Li2AgRuCl8 (lithium silver ruthenium chloride) (space group P2/m) by r2SCAN shifted to the HSE06 gap => n at 589 nm 1.20
Cs2CuPdO4 (cesium copper palladium oxide) (space group Amm2) by r2SCAN shifted to the HSE06 gap => n at 589 nm 1.27
PdPaI6 (space group C2/m) by r2SCAN+rVV10 shifted to the HSE06 gap => n at 589 nm 1.93
MoS2Cl3 (space group P21/c) by r2SCAN+U+rVV10 shifted to the HSE06 gap => RI (λ = 589 nm, ⊥ ab plane) 2.67, refractive index for 589 nm light polarised parallel to the a-axis 2.73, RI at 589 nm (along b) 2.91
CaLaCr2O6 (calcium lanthanum chromium oxide) (space group Pmn21) by r2SCAN+U shifted to the HSE06 gap => n at 589 nm 1.72
K6Br5 (potassium bromide) (space group C2/m) by r2SCAN+rVV10 shifted to the HSE06 gap => refractive index for 589 nm light polarised parallel to the a-axis 1.38, RI (λ = 589 nm, ⊥ ab plane) 1.69, RI at 589 nm (along b) 1.80
DyVO3 (dysprosium vanadium oxide) (space group P21/c) by r2SCAN+U shifted to the HSE06 gap => RI at 589 nm (along b) 2.17, principal refractive index at 589 nm (axis inclined 3° to c) 2.19, refractive index at 589 nm for light polarized almost perpendicular to the bc plane 2.35
Ag2OF3 (space group P-1) by r2SCAN+rVV10 shifted to the HSE06 gap => n at 589 nm 3.42